{"compound": "monoclinic Na2AcYTe2S2", "space_group": "No. 10", "method": "HSE06", "remark": "doubtful: it includes the strain energy of another functional's geometry", "formation energy referenced to the P2/m phases of Na2AcYS4 and Na2AcYTe4 [meV/atom]": 75.04}